{"compound": "clean (111) surface of copper in comparison with amorphous SiO2 bearing 4.1 OH per square nanometer", "system": "initial uptake of Hf(NO3)4 after the inhibitor acetic acid (100 Pa; a full layer wherever it stays), precursor partial pressure 10 Pa", "method": "transition-state theory on optB88-vdW//r2SCAN+rVV10 (no better than guessing on published processes)", "remark": "r2SCAN+rVV10 missed its lab check on sticking probabilities; first steps on ideal surfaces, not a film's selectivity; one patch of a glass that a learned potential made; the limits are for a further step that takes 1 s or no time; the slab has a lower form; this approach missed its lab check on selectivity; uptake on Cu(111) is rough", "lower bound on log10 of the ratio of uptake rates, Cu(111) to SiO2, at 150 °C": -8.7, "upper limit of log10 of the uptake rate on Cu(111) over that on SiO2 at 150 °C": 0.1}